First-principles data

RuO3(OH)* + H* → RuO3* + H2O* on Ru(0001) was studied in harmonic transition-state theory on optB88-vdW//rev-vdW-DF2 (remark: the same calculation in rev-vdW-DF2 missed its lab check on barriers; a lower path, on which other bonds change too, may exist), where its log10 k_fwd (s⁻¹ per site, unit coverages) at 200 °C equals -1.6, its log10 k_fwd (s⁻¹ per site, unit coverages) at 300 °C equals 1.2, its log10 k_fwd (s⁻¹ per site, unit coverages) at 400 °C equals 3.2 and its log10 of the reverse rate constant in s⁻¹ at 300 °C, per site at unit coverages equals 1.3.

the surface reaction CH3C(C)N_ads → CH3CC_ads + N_ads on single-crystal Mo(321) was studied in harmonic transition-state theory on RPBE//rev-vdW-DF2, where its log10 of the forward rate coefficient in s⁻¹ at 200 °C equals 1.7, its log10 of the forward rate coefficient in s⁻¹ at 300 °C equals 3.6, its log10 of the forward rate coefficient in s⁻¹ at 400 °C equals 5.0 and its log10 of the reverse rate constant in s⁻¹ at 300 °C, per site at unit coverages equals -2.6.